Calculated properties

formula, space group, case, theory, remark, result, observed
CdLaPS, R-3m, +3.6% shear strain between [0001] and [1-100], r²SCAN, -, directionally averaged hole effective mass (harmonic mean) 0.810 m_0; strain energy per atom 3.188 meV atom⁻¹; shear stress τ 1.137 GPa, -
C2F3N, Cmc21, at 3 GPa, evGW0@r2SCAN, -, calculated E_g 12.40 eV, -
C10H18Br2N4S2Sn, P-1, -1.2% uniaxial strain along [010], r2SCAN+D3(BJ), doubtful: the cell's symmetry or starting geometry may have kept it from a lower structure, electron effective mass m* 3.15 m_0, -
BPd3Sr, Imma, -, HSE, without LO-TO splitting, highest Γ-point phonon frequency 490 cm-1, -
ClCuLaO7Ta2, P4/mmm, -, MS0, -, DOS within ~0.4 eV of E_F 0.172 states/eV per atom; maximum spin magnetic moment on a single atom 0.000 μB, "ClCuLaO7Ta2 (phase not stated): ordered moment = 0.69 μB (for Cu, neutron diffraction)"
CaSe4V2, C2/m, -, r²SCAN, -, enthalpy of formation -1.34 eV per atom, -
MgCrSi4O10, P4/ncc, -, SevenNet-0 (machine-learned potential), -, atomic volume 12.5 Å³/atom, -
C40 molybdenum disilicide, -, +1.6% biaxial strain in the (10-10) plane, PET-OMat-S+D3(BJ) (machine-learned potential), -, strain energy per atom 10.14 meV atom⁻¹; average of the two in-plane principal stresses (tension taken as positive) 7.457 GPa, -
B6Hf2Ta, P6/mmm, -, WC, -, atomic volume 9.5 Å³/atom, -
Cu2S3Si, Cc, on the lattice of Cu2SiSe3, HSE, -, nearest-neighbor distance averaged over all atoms 2.208 Å; mean S-site bond distance (CN = 4) 2.437 Å, -
HfO8TiZr2, C222, -, DSH, -, calculated minimum direct energy gap 5.867 eV, -
Zr2TaSb, P4/mmm, -, PET-OMat-S (machine-learned potential), -, atomic volume 21.2 Å³/atom, -
AsCdInS, R3m, -, r²SCAN, without LO-TO splitting, highest Γ-point phonon frequency 275 cm-1, -
NbTaInC, P-3m1, -, HSE, -, calculated E_g 0.00 eV, -
ThSi2-type YSi2, I41/amd, +1.2% biaxial strain in the (001) plane, HSE, -, DOS within ~0.2 eV of E_F 0.329 states/eV per atom; strain energy per atom 1.515 meV atom⁻¹; average of the two in-plane principal stresses (tension taken as positive) 0.495 GPa, -
UReB4, Cmmm, -, GGA-PBEsol, -, atomic volume 10.0 Å³/atom, -
InTe2Ti, P4/mmm, -, DFT-LDA, -, net magnetization 0.40 μ_B/atom, -
V2GaSi, P63/mmc, -, r²SCAN, -, DOS within ~0.2 eV of E_F 0.849 states/eV per atom, -
Mg5In, Amm2, -, r²SCAN, -, DOS within ~0.2 eV of E_F 0.399 states/eV per atom; arithmetic mean of the Voigt and Reuss shear moduli 19.60 GPa; Hill Young's modulus E_H 50.90 GPa; isotropic Poisson ratio (VRH) 0.299; longitudinal sound speed in the polycrystalline material 4.857 km/s; polycrystalline transverse sound velocity 2.602 km/s, -
FeMnPtPd2Ni3, Pm, at 1.5 GPa, HSE, doubtful: the cell isn't fully relaxed, DOS within ~0.2 eV of E_F 0.364 states/eV per atom; spin polarization near E_F -35.63 %; maximum spin magnetic moment on a single atom 4.238 μB, -
Na2ScMnO4, P2/m, -, MACE-MPA-0 (machine-learned potential), without LO-TO splitting, highest Γ-point phonon frequency 527 cm-1, -
Y2MnZrS6, R3, spins up-up-down, PBEsol+U, -, net magnetization 0.17 μ_B/atom, -
Cs2SnF6 (cesium hexafluorostannate), Fm-3m, -, GGA-PBEsol, -, lowest optical phonon frequency at Γ (imaginary shown as negative) 31.44 cm-1; average high-frequency dielectric constant 2.134; directionally averaged long-wavelength refractive index 1.461; signed birefringence (n_ε − n_ω) 0.000, -
SSn5Te4, R-3m, -1% biaxial strain in the (10-10) plane, GGA-PBEsol, -, strain energy per atom 1.492 meV atom⁻¹; average of the two in-plane principal stresses (tension taken as positive) -0.796 GPa, -
C6H14O5, C2, at 1.5 GPa, DD-r2SCANH, -, calculated E_g 9.85 eV, -
V2CrMn3, R-3m, on the lattice of Mo2CrMn3, GGA-PBEsol, -, nearest-neighbor distance averaged over all atoms 2.464 Å; mean V-site bond distance (CN = 16) 2.780 Å, -
FeCoPt4, P21/m, -, PET-OMat-S (machine-learned potential), -, arithmetic mean of the Voigt and Reuss shear moduli 77.61 GPa; Hill Young's modulus E_H 190.4 GPa; isotropic Poisson ratio (VRH) 0.227; longitudinal sound speed in the polycrystalline material 3.580 km/s; polycrystalline transverse sound velocity 2.129 km/s; Debye temperature (elastic) 288.0 K, -
CuS2O7, P-1, -, GGA-PBEsol, doubtful, directionally averaged hole effective mass (harmonic mean) 4.458 m_0; maximum spin magnetic moment on a single atom 0.659 μB, -
Pt5Ta, P-62m, -, r²SCAN, -, atomic volume 15.6 Å³/atom, -
CoGeRe, P-62m, -, DFT-LDA, doubtful: it includes the strain energy of another functional's geometry, enthalpy of formation 0.01 eV per atom, -
Al2Co4GeSi3, Cm, at 10 GPa, GGA-PBEsol, -, calculated E_g 0.00 eV, -
C5Ca4FeNi2, C2/m, -3% biaxial strain in the (001) plane, r²SCAN, not the ground state, DOS within ~0.4 eV of E_F 0.305 states/eV per atom; spin polarization near E_F -39.17 %; maximum spin magnetic moment on a single atom 2.104 μB, -